DFT results

optB88-vdW//rev-vdW-DF2 gives Sc(Me-amd)Cp2 adsorbed on Al/Sc-terminated Al3Sc(111) precovered with 3.4 C2H5 per nm² (2.03 nm² cell, Me-amd: N,N'-dimethylacetamidinate) (remark: the same calculation in rev-vdW-DF2 missed its lab check on clean surfaces; it binds differently on the clean surface) a change in adsorption energy from the clean surface (positive if weaker) of 0.24 eV.
LDA predicts that MgO in the rock-salt structure with Be occupying 6 of the 16 Mg sites in the cell (0 K clamped monodomain response, lowest-energy atomic arrangement found, zero-stress geometry in P1, axes a_pc ≤ b_pc ≤ c_pc) (remark: the same calculation in r2SCAN+rVV10 missed its lab check; the rock-salt cell is probably only metastable; the rock-salt cell is far from its ideal form; r2SCAN+rVV10 misses the rise in permittivity seen in real (Be,Mg)O films) has a mean static permittivity of 11.5 and a static permittivity along c of 20.8.
r2SCAN predicts that wurtzite Al0.67Sc0.33N with 8.33% Hf on the cation sublattice and 8.33% C on the anion sublattice (0 GPa, one Al28Sc16Hf4C4N44 quasirandom supercell, lowest of the unconstrained ferroelectric switching paths found, 48 formula units) (remark: not checked against measurements) has a switching barrier of 49.9 meV per formula unit.
optB88-vdW//rev-vdW-DF2 gives the reaction Ru(chd)(CO)3* → Ru(cyclo[CH2CHCHCHCHCH])(CO)3* + H* on Al-terminated RuAl(100) precovered with 22.3 Ru per nm² (1.61 nm² cell, chd: 1,3-cyclohexadiene) (remark: the same calculation in rev-vdW-DF2 missed its lab check on clean surfaces' barriers; the program warned about an electronic state; the layer rearranges into a higher form than its reference, and a lower one may exist; the search may have missed a lower arrangement of the layer; it binds differently on the clean surface; further bonds break past the saddle) an energy of the transition state less that on the clean surface, both relative to the gas of -4.08 eV.